Computed values

## Sn4SSe7 (space group C2)
PET-MAD-S 1.6 (machine-learned potential) results
volume per atom: 31 Å³/atom

## Bi4Sb4Se6Te5S (space group Pm)
PBE+D3 results
directionally averaged hole effective mass (harmonic mean): 0.168 m_0

## rhombohedral BiSSbTe₂ (space group R3m)
PBE+D3(BJ) results
volume per atom: 30 Å³/atom

## monoclinic Al₄O₈Sn (space group C2/m), nitrogen on the oxygen site (N_O) (next to 4 Al), 1 in every 24 substituted
PBEsol results
cell parameter a: 11.76 Å
length of lattice vector b: 3.010 Å
c lattice constant: 9.365 Å
average distance from the impurity site to the 4 nearest atoms: 1.987 Å
relative change in volume per atom: 0.576 %